scalar-relativistic MP2 predicts that the isolated neutral Li–Tc diatomic system (spin-polarized (unrestricted), lowest state found) (remark: unlike r2SCAN's) has a twice the total spin projection (2S_z) at 0.1 Å of 0.00, a twice the total spin projection (2S_z) at 0.125 Å of 0.00, a twice the total spin projection (2S_z) at 0.15 Å of 0.00 and a twice the total spin projection (2S_z) at 0.2 Å of 0.00.
scalar-relativistic r2SCAN predicts that an isolated pair of neutral Ga and Y atoms (lowest electronic state found, spin-unrestricted) (remark: spin-contaminated, so the true ground state's may differ) has a twice the total spin projection (2S_z) at 2.4 Å of 2.
scalar-relativistic Hartree-Fock predicts that the isolated neutral C–Ir diatomic system (spin-polarized (unrestricted), lowest state found) (remark: unlike r2SCAN's) has a twice the total spin projection (2S_z) at 0.2 Å of 3 and a twice the total spin projection (2S_z) at 0.25 Å of 3.
scalar-relativistic r2SCAN predicts that an isolated pair of neutral Sc and Pd atoms (lowest electronic state found, spin-unrestricted) has a twice the total spin projection (2S_z) at 2 Å of 1.
scalar-relativistic r2SCAN predicts that the isolated neutral Fe–Hf diatomic system (spin-polarized (unrestricted), lowest state found) has a twice the total spin projection (2S_z) at 0.9 Å of 0.00, a twice the total spin projection (2S_z) at 1 Å of 0.00, a twice the total spin projection (2S_z) at 1.4 Å of 0.00, a twice the total spin projection (2S_z) at 1.5 Å of 0.00, a twice the total spin projection (2S_z) at 1.6 Å of 0.00 and a twice the total spin projection (2S_z) at 1.8 Å of 0.00.
scalar-relativistic r2SCAN predicts that the isolated neutral Co–Pb diatomic system (spin-polarized (unrestricted), lowest state found) has a twice the total spin projection (2S_z) at 0.35 Å of 3, a twice the total spin projection (2S_z) at 0.4 Å of 3, a twice the total spin projection (2S_z) at 0.45 Å of 1, a twice the total spin projection (2S_z) at 0.5 Å of 1, a twice the total spin projection (2S_z) at 0.6 Å of 1 and a twice the total spin projection (2S_z) at 0.7 Å of 1.
scalar-relativistic r2SCAN gives the isolated neutral Cl–Os diatomic system (spin-polarized (unrestricted), lowest state found) a twice the total spin projection (2S_z) at 0.3 Å of 1, a twice the total spin projection (2S_z) at 0.35 Å of 1, a twice the total spin projection (2S_z) at 0.4 Å of 1, a twice the total spin projection (2S_z) at 0.45 Å of 1, a twice the total spin projection (2S_z) at 0.5 Å of 1 and a twice the total spin projection (2S_z) at 0.6 Å of 1.
scalar-relativistic r2SCAN gives the isolated neutral Li–Co diatomic system (spin-polarized (unrestricted), lowest state found) a twice the total spin projection (2S_z) at 0.3 Å of 0.00, a twice the total spin projection (2S_z) at 0.35 Å of 0.00, a twice the total spin projection (2S_z) at 0.4 Å of 0.00, a twice the total spin projection (2S_z) at 0.45 Å of 0.00, a twice the total spin projection (2S_z) at 0.5 Å of 0.00 and a twice the total spin projection (2S_z) at 0.6 Å of 0.00.
scalar-relativistic MP2 predicts that an isolated pair of neutral Rb and La atoms (lowest electronic state found, spin-unrestricted) (remark: unlike r2SCAN's) has a twice the total spin projection (2S_z) at 0.6 Å of 2, a twice the total spin projection (2S_z) at 1.2 Å of 0.00, a twice the total spin projection (2S_z) at 1.3 Å of 0.00 and a twice the total spin projection (2S_z) at 1.6 Å of 2.
scalar-relativistic r2SCAN predicts that the isolated neutral Ne–Hg diatomic system (spin-polarized (unrestricted), lowest state found) has a twice the total spin projection (2S_z) at 0.6 Å of 2, a twice the total spin projection (2S_z) at 0.7 Å of 2, a twice the total spin projection (2S_z) at 0.8 Å of 2, a twice the total spin projection (2S_z) at 0.9 Å of 2, a twice the total spin projection (2S_z) at 1 Å of 2 and a twice the total spin projection (2S_z) at 1.1 Å of 2.
scalar-relativistic r2SCAN predicts that the isolated neutral B–La diatomic system (spin-polarized (unrestricted), lowest state found) has a twice the total spin projection (2S_z) at 0.15 Å of 2, a twice the total spin projection (2S_z) at 0.25 Å of 0.00, a twice the total spin projection (2S_z) at 0.3 Å of 0.00, a twice the total spin projection (2S_z) at 0.35 Å of 0.00, a twice the total spin projection (2S_z) at 0.4 Å of 0.00 and a twice the total spin projection (2S_z) at 0.45 Å of 0.00.
scalar-relativistic r2SCAN gives an isolated pair of neutral Xe and W atoms (lowest electronic state found, spin-unrestricted) a twice the total spin projection (2S_z) at 1.8 Å of 4, a twice the total spin projection (2S_z) at 2 Å of 4, a twice the total spin projection (2S_z) at 2.2 Å of 6, a twice the total spin projection (2S_z) at 2.4 Å of 6, a twice the total spin projection (2S_z) at 2.6 Å of 6 and a twice the total spin projection (2S_z) at 2.8 Å of 6.
scalar-relativistic r2SCAN predicts that the isolated neutral Sc–Ni diatomic system (spin-polarized (unrestricted), lowest state found) has a twice the total spin projection (2S_z) at 1.1 Å of 1, a twice the total spin projection (2S_z) at 1.2 Å of 1, a twice the total spin projection (2S_z) at 1.3 Å of 1, a twice the total spin projection (2S_z) at 1.4 Å of 1, a twice the total spin projection (2S_z) at 1.5 Å of 1 and a twice the total spin projection (2S_z) at 1.6 Å of 1.
scalar-relativistic MP2 predicts that the isolated neutral Os–Au diatomic system (spin-polarized (unrestricted), lowest state found) (remark: unlike r2SCAN's) has a twice the total spin projection (2S_z) at 1.3 Å of 3 and a twice the total spin projection (2S_z) at 1.5 Å of 1.
scalar-relativistic Hartree-Fock predicts that the isolated neutral C–Rb diatomic system (spin-polarized (unrestricted), lowest state found) (remark: unlike r2SCAN's) has a twice the total spin projection (2S_z) at 1.8 Å of 3.
scalar-relativistic r2SCAN predicts that the isolated neutral Li–Cr diatomic system (spin-polarized (unrestricted), lowest state found) has a twice the total spin projection (2S_z) at 1.3 Å of 5, a twice the total spin projection (2S_z) at 1.4 Å of 5, a twice the total spin projection (2S_z) at 1.5 Å of 5, a twice the total spin projection (2S_z) at 1.6 Å of 5, a twice the total spin projection (2S_z) at 1.8 Å of 5 and a twice the total spin projection (2S_z) at 2 Å of 5.
scalar-relativistic MP2 gives the isolated neutral Y–Tc diatomic system (spin-polarized (unrestricted), lowest state found) (remark: less sure, as one determinant describes the pair poorly; unlike r2SCAN's) a twice the total spin projection (2S_z) at 1.8 Å of 0.00 and a twice the total spin projection (2S_z) at 2 Å of 0.00.
scalar-relativistic r2SCAN predicts that the isolated neutral Ne–Bi diatomic system (spin-polarized (unrestricted), lowest state found) has a twice the total spin projection (2S_z) at 3.25 Å of 3 and a twice the total spin projection (2S_z) at 3.5 Å of 3.
scalar-relativistic r2SCAN predicts that the isolated neutral Ca–Ba diatomic system (spin-polarized (unrestricted), lowest state found) has a twice the total spin projection (2S_z) at 1.1 Å of 4, a twice the total spin projection (2S_z) at 1.2 Å of 4, a twice the total spin projection (2S_z) at 1.3 Å of 4, a twice the total spin projection (2S_z) at 1.4 Å of 4, a twice the total spin projection (2S_z) at 1.6 Å of 2 and a twice the total spin projection (2S_z) at 1.8 Å of 2.
scalar-relativistic r2SCAN gives the isolated neutral Rh–In diatomic system (spin-polarized (unrestricted), lowest state found) a twice the total spin projection (2S_z) at 1.5 Å of 0.00, a twice the total spin projection (2S_z) at 1.6 Å of 0.00, a twice the total spin projection (2S_z) at 1.8 Å of 0.00 and a twice the total spin projection (2S_z) at 2.2 Å of 2.
scalar-relativistic r2SCAN predicts that the isolated neutral Ag–Cs diatomic system (spin-polarized (unrestricted), lowest state found) has a twice the total spin projection (2S_z) at 0.9 Å of 0.00, a twice the total spin projection (2S_z) at 1 Å of 0.00, a twice the total spin projection (2S_z) at 1.1 Å of 0.00, a twice the total spin projection (2S_z) at 1.2 Å of 0.00, a twice the total spin projection (2S_z) at 1.3 Å of 0.00 and a twice the total spin projection (2S_z) at 1.4 Å of 0.00.
scalar-relativistic r2SCAN gives the isolated neutral Be–Si diatomic system (spin-polarized (unrestricted), lowest state found) a twice the total spin projection (2S_z) at 1.2 Å of 2, a twice the total spin projection (2S_z) at 1.3 Å of 2 and a twice the total spin projection (2S_z) at 1.4 Å of 2.
scalar-relativistic r2SCAN predicts that the isolated neutral Ru–Lu diatomic system (spin-polarized (unrestricted), lowest state found) has a twice the total spin projection (2S_z) at 1.4 Å of 1, a twice the total spin projection (2S_z) at 1.5 Å of 1, a twice the total spin projection (2S_z) at 1.6 Å of 1, a twice the total spin projection (2S_z) at 1.8 Å of 1 and a twice the total spin projection (2S_z) at 2 Å of 1.
scalar-relativistic ωB97M-V predicts that the isolated neutral Ge–Ba diatomic system (spin-polarized (unrestricted), lowest state found) (remark: unlike r2SCAN's) has a twice the total spin projection (2S_z) at 0.45 Å of 2 and a twice the total spin projection (2S_z) at 2.4 Å of 0.00.